Formula & Case & Theory & Remark & Result \\
\hline
gaseous RuCp(dmpd) & name: (cyclopentadienyl)(2,4-dimethylpentadienyl)ruthenium & ωB97M-V//ωB97X-D3(BJ) & not checked against measurements; the ion is at best metastable & adiabatic electron affinity (the anion is rearranged) -0.50 eV; anion vertical detachment energy (the anion is rearranged) 1.15 eV \\
gaseous SiF2(dmae) & name: (2-dimethylaminoethoxo)difluorosilicon & ωB97M-V//ωB97X-D3(BJ) & not checked against measurements & adiabatic electron affinity (the anion is rearranged) 1.81 eV \\
gaseous Mn(O2CH)2 & name: bis(formato)manganese & ωB97M-V//ωB97X-D3(BJ) & not checked against measurements; a ground state's spin is unsure & adiabatic electron affinity 0.44 eV; anion vertical detachment energy 1.55 eV \\
gaseous SiH2(nBu) & name: butyldihydridosilicon & PBE0-D3(BJ)//ωB97X-D3(BJ) & this method's mean absolute error is over its lab check's limit & adiabatic electron affinity 1.14 eV \\
gaseous V(SiH3)Cl2 & name: dichloro(silyl)vanadium & ωB97M-V//ωB97X-D3(BJ) & not checked against measurements & adiabatic electron affinity 2.85 eV \\
gaseous Nb(NH2)3 & name: triamidoniobium & r2SCAN-D4//ωB97X-D3(BJ) & not checked against measurements; a ground state's spin is unsure & adiabatic electron affinity 0.13 eV; anion vertical detachment energy 0.80 eV \\
gaseous SiMeCl & name: chloro(methyl)silicon & ωB97M-V//ωB97X-D3(BJ) & - & adiabatic electron affinity 0.72 eV \\
gaseous TiF2(NMe2) & name: (dimethylamido)difluorotitanium & B2GP-PLYP-D3(BJ)//ωB97X-D3(BJ) & not checked against measurements; a ground state's spin is unsure & adiabatic electron affinity 0.43 eV; anion vertical detachment energy 1.13 eV \\